We ran r2SCAN meta-GGA on LaRhH2 (P4/mmm) and found that its unscreened Drude plasma frequency ħω_p is 5.59 eV, its lowest of the three principal unscreened plasma energies is 4.05 eV, its lowest bulk plasmon energy is 12.18 eV, its −ε1/ε2 at 633 nm is 0.15, its solar absorptance αs (opaque) is 45 % and its luminous transmittance T_lum for a 10 nm thin film is 42 %. When La4NiSn8 (Pmm2) is calculated with r2SCAN meta-GGA, the ΔHf is -0.71 eV atom⁻¹.